With rev-vdW-DF2, we obtain for a 2D sheet of antimony triselenide (space group Pnma, No. 62) (2-layer stack) a cleavage energy of 0.45 J m⁻².

With PET-OMat-S+D3(BJ) (machine-learned potential), we obtain for a sheet of HfSSe (space group C2/m) (2 layers) a cleavage energy of 0.41 J m⁻².

Calculations on a 2D sheet of alpha-silver(II) fluoride (space group Pbca, No. 61) (2-layer stack) with PBE+D3(BJ) yield a cleavage energy of 0.51 J m⁻².

With optB88-vdW, we obtain for a 2D sheet of ordered Hf₀.₅Zr₀.₅S₂ (space group P2/m, No. 10) (2-layer stack) a cleavage energy of 0.42 J m⁻².

With SevenNet-0+D3(BJ) (machine-learned potential), we obtain for a 2D sheet of ordered In₀.₅Ga₀.₅Se (space group P3m1, No. 156) (3-layer stack) a cleavage energy of 0.31 J m⁻².

With DFT-LDA, we obtain for a 2D sheet of molybdenum diselenide (space group P2₁/m, No. 11) (3-layer stack) a cleavage energy of 0.24 J m⁻².

Calculations on a 2D sheet of WSSe (space group Cm, No. 8) (3-layer stack) with PBE+D3(BJ) yield a cleavage energy of 0.58 J m⁻².

With r2SCAN+D3(BJ)-ATM, we obtain for a 2D sheet of ordered W₀.₅Mo₀.₅Se₂ (space group Pmmn, No. 59) (2-layer stack) a cleavage energy of 0.33 J m⁻².

Calculations on a sheet of ZnCl2 (space group P42/nmc) (5 layers) with PET-OMAD-S+D3(BJ) (machine-learned potential) yield a cleavage energy of 0.27 J m⁻².

Calculations on a sheet of 4H-SnS2 (space group P63mc) (3 layers) with PBE+D3(BJ) yield a cleavage energy of 0.33 J m⁻².

With PBE+D3(BJ), we obtain for a sheet of ScBi2SbTe6 (space group Cm) (2 layers) a cleavage energy of 0.47 J m⁻².

With PBE+D3(BJ), we obtain for a 2D sheet of ordered GaTe₀.₂₅Se₀.₇₅ (space group P2/m, No. 10) (1-layer slab) a cleavage energy of 0.30 J m⁻².